Simulation summary

Ta3Si2Ge4 [C2, No. 5] by DFT-PBEsol → density of states within about 0.4 eV of the Fermi level 0.312 states/eV per atom, energy of mixing from TaSi2 and TaGe2 in the P6222 structure 18.31 meV/atom